Simulation summary

(112̄0)-oriented Zr₄C₃P surface (space group R3̄m), 6.7 Å thick film by HSE06 (remark: doubtful: it includes the strain energy of another functional's geometry) => surface energy 2.8 J/m2
(1 0 0)-oriented Zr₂WSi₂ surface (space group P4/mbm), 6.7 Å thick film by PBEsol => surface energy 2.8 J/m2
(1 1 0)-oriented Y₃Ru₂In surface (space group P4/mmm), 9.7 Å thick film by PET-OMat-S (machine-learned potential) => surface energy 1.3 J/m2
CsK2Sb (space group Fm-3m), (110) surface, 6.0 Å film by PBEsol => surface energy 0.2 J/m2
(0 1 0)-oriented Ca₂VO₄ surface (space group Pbam), 4.6 Å thick film by LDA+U (remark: doubtful: it includes the strain energy of another functional's geometry) => surface energy 1.7 J/m2
(112̄0)-oriented Pb₂SnSTe₂ surface (space group P3̄m1), 6.6 Å thick film by r²SCAN => surface energy 0.5 J/m2
(112̄0)-oriented ordered Cs₀.₂Rb₀.₈I surface (space group R3̄m), 5.2 Å thick film by PET-OMat-S (machine-learned potential) => surface energy 0.1 J/m2
(0 0 1)-oriented TaRhSi surface (space group Pnma), 10.9 Å thick film by PET-OMat-S (machine-learned potential) => surface energy 2.6 J/m2
(112̄0)-oriented VNiGa surface (space group P6₃/mmc), 8.2 Å thick film by r²SCAN => surface energy 1.9 J/m2
(1 1 0)-oriented Sr₂ZnPAs surface (space group Cmc2₁), 16.3 Å thick film by optB86b-vdW (remark: doubtful: it includes the strain energy of another functional's geometry) => surface energy 1.0 J/m2
(1 0 0)-oriented Sc₆CN₂ surface (space group C2/m), 20.6 Å thick film by HSE06 (remark: doubtful: it includes the strain energy of another functional's geometry) => surface energy 1.3 J/m2
Fe5Ir (space group Cmmm), (100) surface, 6.1 Å film by r²SCAN (remark: doubtful: it includes the strain energy of another functional's geometry) => surface energy 2.5 J/m2